| formula | case | theory | density of states within about 0.2 eV of the Fermi level [states/eV per atom] |
|---|---|---|---|
| rock salt hafnium(III) nitride | (001) slab, 9.1 Å thick layer | PBE | 0.459 |